With r²SCAN, we obtain for tetragonal CaRh₂Si₂ [#139] a density of 6.04 g cm⁻³, an E_coh per atom of 5.51 eV/atom and a total density of states (TDOS) at EF of 0.279 per eV per atom.

With the study of a defect (r2SCAN, against HSE06's band edges), we obtain for Iᵢ in tetragonal BiLuO₄ [#125] a defect formation energy E_f (EF at midgap, most favorable chemical potentials) of 2.06 eV and an interstitial E_f at EF = Eg/2 (elemental chemical potential) of 0.68 eV.

Calculations on Mg2CuAl [Cmcm] with r²SCAN yield a magnetization M of 0.00 μ_B/atom.

As measured, Cu2Se4SnZn (I-4) has a density of 5.657 g/cm³ (tetragonal, single crystal, grown by chemical transport, X-ray density). Calculations on kesterite-type Cu₂Se₄SnZn with r2SCAN+rVV10 yield a density of 5.72 g cm⁻³, a decomposition energy ΔEd (compound minus competing phases) of 8 meV/atom and an E_coh per atom of 3.49 eV/atom.